Computed values

r2SCAN+rVV10 predicts that Ta3In2Se6 (P-6m2, no. 187) has a 5s-projected local density of states at the Fermi level per eV per indium atom of 0.024, a 5p-projected local density of states at the Fermi level per eV per indium atom of 0.093, a 5d-projected local density of states at the Fermi level per eV per tantalum atom of 0.75 and a 4p-projected local density of states at the Fermi level per eV per selenium atom of 0.093.

r2SCAN+rVV10 shifted to the HSE06 gap predicts that SnCl4·5H2O (C2/c, no. 15) has an index of refraction for b-polarized light (589 nm) of 1.65, a n (λ = 589 nm, E at 50° to a) of 1.67 and an index of refraction at 589 nm for light polarized 35° from the c-axis of 1.68.